Calculated properties

r2SCAN run on LiNiAu6 (P4/mmm) finished: ρ = 16.09 g/cc, decomposition energy ΔEd (compound minus competing phases) = 31 meV atom⁻¹, cohesive energy per atom = 3.50 eV/atom, DOS at the Fermi level = 0.37 per eV per atom
r2SCAN run on Re₆RuCN₂ (P6̄m2) (remark: with spin-orbit coupling) finished: decomposition energy ΔEd (compound minus competing phases) = 48 meV atom⁻¹